formula  space group  method  computed E_g [eV]
CaCuBiTe3 (calcium copper bismuth telluride)  P21/m  SCAN0  2.21